Calculated properties

a free-standing (10-10) film of 6 cation layers cut from wurtzite (P63mc) GaN, 2×1 cell, bare, doped with 1 Al for Ga per 33 Å² cell, dopants in the middle layers; r²SCAN+rVV10 (remark: not checked against measurements); mean change on doping in the bond vectors of cation layer 1 (counted from the surface, mean of both faces) 0.00 Å; mean change on doping in the bond vectors of cation layer 2 (counted from the surface, mean of both faces) 0.01 Å; mean change on doping in the bond vectors of cation layer 3 (counted from the surface, mean of both faces) 0.03 Å
a free-standing (-111) film of 6 cation layers cut from monoclinic (P21/c) Hf0.5Zr0.5O2, Hf and Zr in alternate planes, bare, doped with 2 Nd for Hf and 1 O vacancy per 44 Å² cell, dopants in the middle layers; r²SCAN+rVV10 (remark: not checked against measurements); mean change on doping in the bond vectors of cation layer 1 (counted from the surface, mean of both faces) 0.09 Å; mean change on doping in the bond vectors of cation layer 2 (counted from the surface, mean of both faces) 0.12 Å; mean change on doping in the bond vectors of cation layer 3 (counted from the surface, mean of both faces) 0.45 Å
M-phase (P21/c) ZrO2 (-111) film with 6 layers of metal ions and vacuum on both sides, bare film, 1 Zr replaced by Sn per 44 Å², dopants in the first cation layer; r²SCAN+rVV10 (remark: not checked against measurements); mean change on doping in the bond vectors of cation layer 1 (counted from the face near the dopants) 0.03 Å; mean change on doping in the bond vectors of cation layer 2 (counted from the face near the dopants) 0.02 Å; mean change on doping in the bond vectors of cation layer 3 (counted from the face near the dopants) 0.00 Å; mean change on doping in the bond vectors of cation layer 4 (counted from the face near the dopants) 0.00 Å; mean change on doping in the bond vectors of cation layer 5 (counted from the face near the dopants) 0.00 Å; mean change on doping in the bond vectors of cation layer 6 (counted from the face near the dopants) 0.00 Å
self-supporting (101)-cut sheet of tetragonal anatase (I41/amd) TiO2 made up of 6 layers of cations, bare 2×1 supercell of 39 Å² with 1 Ge substituting for Ti, dopants in cation layer 2 from the surface; r²SCAN+rVV10 (remark: not checked against measurements); mean change on doping in the bond vectors of cation layer 1 (counted from the face near the dopants) 0.03 Å; mean change on doping in the bond vectors of cation layer 2 (counted from the face near the dopants) 0.05 Å; mean change on doping in the bond vectors of cation layer 3 (counted from the face near the dopants) 0.03 Å; mean change on doping in the bond vectors of cation layer 4 (counted from the face near the dopants) 0.01 Å; mean change on doping in the bond vectors of cation layer 5 (counted from the face near the dopants) 0.01 Å; mean change on doping in the bond vectors of cation layer 6 (counted from the face near the dopants) 0.00 Å
a free-standing (111) film of 6 cation layers cut from monoclinic (P21/c) ZrO2, bare, doped with 1 La for Zr and 1 interstitial H per 49 Å² cell, dopants in the outermost cation layer; r²SCAN+rVV10 (remark: not checked against measurements); mean change on doping in the bond vectors of cation layer 1 (counted from the face near the dopants) 0.27 Å; mean change on doping in the bond vectors of cation layer 2 (counted from the face near the dopants) 0.09 Å; mean change on doping in the bond vectors of cation layer 3 (counted from the face near the dopants) 0.03 Å; mean change on doping in the bond vectors of cation layer 4 (counted from the face near the dopants) 0.01 Å; mean change on doping in the bond vectors of cation layer 5 (counted from the face near the dopants) 0.00 Å; mean change on doping in the bond vectors of cation layer 6 (counted from the face near the dopants) 0.00 Å
substrate-free film of 7 cation layers cut parallel to (0001) from a wurtzite-type AlN crystal (P63mc), 2×2 lateral cell, 3 adsorbed OH⁻ on the positive polar face and 3 H⁺ on the negative one, 1 In on Al sites per 33 Å² in the first cation layer of the positive face; r²SCAN+rVV10 (remark: not checked against measurements); mean change on doping in the bond vectors of cation layer 1 (counted from the polarization's positive face) 0.16 Å; mean change on doping in the bond vectors of cation layer 2 (counted from the polarization's positive face) 0.02 Å; mean change on doping in the bond vectors of cation layer 3 (counted from the polarization's positive face) 0.00 Å; mean change on doping in the bond vectors of cation layer 4 (counted from the polarization's positive face) 0.00 Å; mean change on doping in the bond vectors of cation layer 5 (counted from the polarization's positive face) 0.00 Å; mean change on doping in the bond vectors of cation layer 6 (counted from the polarization's positive face) 0.00 Å
M-phase (P21/c) Hf0.5Zr0.5O2 (001) film with 6 layers of metal ions and vacuum on both sides, Hf/Zr alternating planes, 2×1 cell, bare surfaces, 2 Lu_Hf and 1 V_O per 53 Å² cell, dopants in the surface cation layer of the face whose vacuum level was lower before doping; r²SCAN+rVV10 (remark: not checked against measurements); mean change on doping in the bond vectors of cation layer 1 (counted from the face with the higher vacuum level before doping) 0.02 Å; mean change on doping in the bond vectors of cation layer 2 (counted from the face with the higher vacuum level before doping) 0.02 Å; mean change on doping in the bond vectors of cation layer 3 (counted from the face with the higher vacuum level before doping) 0.04 Å; mean change on doping in the bond vectors of cation layer 4 (counted from the face with the higher vacuum level before doping) 0.08 Å; mean change on doping in the bond vectors of cation layer 5 (counted from the face with the higher vacuum level before doping) 0.17 Å; mean change on doping in the bond vectors of cation layer 6 (counted from the face with the higher vacuum level before doping) 0.65 Å
M-phase (P21/c) Hf0.5Zr0.5O2 (-111) film with 6 layers of metal ions and vacuum on both sides, alternating Hf and Zr planes, bare slab, 1 Be replacing Hf plus 1 O vacancy per 44 Å² in-plane cell, dopants one cation layer below the surface; r²SCAN+rVV10 (remark: not checked against measurements; includes a move of the O vacancy to the surface); mean change on doping in the bond vectors of cation layer 1 (counted from the face near the dopants) 0.90 Å; mean change on doping in the bond vectors of cation layer 2 (counted from the face near the dopants) 0.53 Å; mean change on doping in the bond vectors of cation layer 3 (counted from the face near the dopants) 0.14 Å; mean change on doping in the bond vectors of cation layer 4 (counted from the face near the dopants) 0.06 Å; mean change on doping in the bond vectors of cation layer 5 (counted from the face near the dopants) 0.03 Å; mean change on doping in the bond vectors of cation layer 6 (counted from the face near the dopants) 0.02 Å